- distorted form of the adsorbate-free c-TaN(100) surface, surface N atom (bonded to 4 Ta, and to B of the adsorbate; 0.2 Å above the adsorbate-free surface's top heavy atom) beside intact adsorbed BCl3, adsorbed at a surface density of 0.65 × 10¹⁴ per cm²: r2SCAN+rVV10 (remark: the thin slab distorts; the surface is metastable, as it has a lower form; a bond of the surface opens) smallest bond length d(N–Ta) 2.23 Å, distance from N to its farthest bonded Ta neighbor 2.29 Å, interatomic distance of the N-B bond (substrate to adsorbate) 1.48 Å